With DFT-r2SCAN, we obtain for orthorhombic Mg4Co in Ibam, No. 72 an electrons per atom (filled shells, Co 3d) of 8.1 and a band centre from the Fermi level (filled shells, Co 3d) of -2.05 eV.